Simulation summary

Within r2SCAN+U, triclinic LiCoGeF8 in P-1, triclinic is found to have a calculated least direct gap of 2.65 eV.